| Compound | Space group | Case | Functional | Remark | Substitution energy [eV] |
|---|---|---|---|---|---|
| 1T-titanium disulfide | No. 164 | cobalt atom occupying a titanium lattice site (Co_{Ti}), 1/9 substitution | r²SCAN+rVV10 | - | 4.1 |
| hexagonal BaCu2Al3 | No. 191 | palladium atom occupying a copper lattice site (Pd_{Cu}), 1/12 substitution | r2SCAN meta-GGA | - | -1.2 |
| cubic Ni4AgIn | No. 216 | gold atom occupying a nickel lattice site (Au_{Ni}), 1/16 substitution | DFT-LDA | not the ground state; doubtful: it includes the strain energy of another functional's geometry | 0.4 |
| Ag3AuSe2 | I4132 | Hg substituting for Au, 1 in 4 | r2SCAN meta-GGA | doubtful | 0.8 |
| tetragonal KTaN2 | No. 122 | carbon atom occupying a nitrogen lattice site (C_{N}), 1/16 substitution | HSE06 hybrid DFT | doubtful: it includes the strain energy of another functional's geometry | 4.0 |
| CsSiTe3 | Cc | Bi substituting for Si (site 1 of 2), 1 in 8 | r2SCAN meta-GGA | - | 1.0 |
| 4H-barium ruthenate | - | iron atom occupying a ruthenium lattice site (Fe_{Ru}), 1/8 substitution | DFT (PBEsol) | doubtful | -0.8 |
| rhombohedral NaScIn2Cl6 | No. 146 | bromine atom occupying a chlorine lattice site (Br_{Cl}) (next to 1 Na and 1 Sc), 1/18 substitution | vdW-DF3-opt1 | doubtful: it includes the strain energy of another functional's geometry | 0.4 |
| orthorhombic Y2Ir4NiGa3 | No. 21 | aluminum atom occupying a gallium lattice site (Al_{Ga}) (4-fold site), 1/9 substitution | r2SCAN meta-GGA | - | -0.5 |
| trigonal Y3RhIn2Al3 | No. 157 | silicon atom occupying an aluminum lattice site (Si_{Al}), 1/9 substitution | DFT-LDA | doubtful: it includes the strain energy of another functional's geometry | 0.0 |
| monoclinic Mg2Hg2ZnS5 | No. 8 | iodine atom occupying a sulfur lattice site (I_{S}) (next to 2 Hg, 1 Mg and 1 Zn), 1/15 substitution | DFT (PBEsol) | - | 1.1 |
| TaCoCuAl | P4mm | Au substituting for Co, 1 in 8 | SevenNet-l3i5 (machine-learned potential) | - | 1.2 |